DFT results

## monoclinic zirconium(IV) oxide, complex formed by substitutional Si on the Zr site and substitutional La on the Zr site (SiZr–LaZr), charge -1, atom: Si with 4 O at 1.63 to 1.69 Å, part of the defect
r2SCAN results
Bader charge of Si (ground state): 3.16 e